Calculated properties

| Formula | Case | Theory | Remark | Transition-state energy relative to the separated reactants [eV] | Adsorbed-product state energy with respect to the isolated reactants [eV] | Overall reaction energy, separated reactants to separated products [eV] |
|---|---|---|---|---|---|---|
| amorphous SiO₂ surface bearing 4.1 OH groups per nm² | reaction O-H* + Hf(OtBu)4 → O-Hf(OtBu)3* + tBuOH (Hf(OtBu)4 = tetrakis(tert-butoxo)hafnium) at a full inhibitor layer of bis(dimethylamino)dimethylsilane (bound by SiMe2(NMe2)2 + H* → SiC4H12N* + C2H7N; 2.1 per nm²), 1.45 nm² of surface per supercell | optB88-vdW//r²SCAN+rVV10 | not checked against measurements; one patch of a glass that a learned potential made; the slab has a lower form | 0.24 | -0.46 | -0.19 |